Task: estimate the DFT-HSE06 result for Rh2Ag2Cu10TaAl (space group Fmm2).
Answer: DOS within ~0.4 eV of EF 0.409 states/eV per atom

Q: What does DFT-HSE06 give for Fe6GaGe (space group P-6m2)?
A: The DOS within ~0.4 eV of EF is 0.358 states/eV per atom, the spin polarisation of the electronic states near the Fermi level is -36.36 % and the maximum local spin moment is 2.860 Bohr magnetons.

Q: What does DFT-r2SCAN give for a neutral Fe monovacancy (next to 3 Fe and 7 Ga) in ScFe5Ga7 (space group #8) (26 atoms per supercell)?
A: The DOS within ~0.4 eV of EF is 0.447 states/eV per atom, the spin polarisation of the electronic states near the Fermi level is -22.32 %, the net magnetic moment of the simulation cell (spin only) is 20.55 Bohr magnetons and the maximum local spin moment is 2.747 Bohr magnetons.

Task: estimate the DFT-PBEsol result for BaLaCuO4 (space group #107).
Answer: DOS within ~0.4 eV of EF 0.263 states/eV per atom

Task: estimate the DFT-r2SCAN result for a Se-on-Ru substitution in pyrite-type RuO2 (Se doping level: 25%).
Answer: DOS within ~0.4 eV of EF 0.572 states/eV per atom

Task: estimate the HSE12 result for Nb substituting for Hf in VHf2TaC4 (space group R-3m) (1 in 8).
Answer: DOS within ~0.4 eV of EF 0.250 states/eV per atom

Task: estimate the DFT-PBEsol result for Pt5Cu6 (space group #1).
Answer: DOS within ~0.4 eV of EF 0.738 states/eV per atom

Task: estimate the SOGGA result for neutral Sn on the Ir site (site 2 of 3) in Sc2Ir3Sn2 (space group #160) (28 atoms per supercell).
Answer: DOS within ~0.4 eV of EF 0.310 states/eV per atom

Task: estimate the DFT-HSE06 result for a neutral C monovacancy in TiMnGaC (space group #187) (32 atoms per supercell).
Answer: DOS within ~0.4 eV of EF 0.377 states/eV per atom, spin polarisation of the electronic states near the Fermi level 24.83 %, net magnetic moment of the simulation cell (spin only) 25.21 Bohr magnetons and maximum local spin moment 3.448 Bohr magnetons

Q: What does DFT-r2SCAN give for Zn substituting for Al in YAlC (space group Cmcm) (1 in 12)?
A: The DOS within ~0.4 eV of EF is 0.127 states/eV per atom.

Task: estimate the HSEsol result for Zr4CuGa (space group P4/mcc).
Answer: DOS within ~0.4 eV of EF 0.953 states/eV per atom

Task: estimate the DFT-HSE06 result for a Cd-on-Zn substitution in Zn3Ga5 (space group #166) (1 in every 12 substituted).
Answer: DOS within ~0.4 eV of EF 0.316 states/eV per atom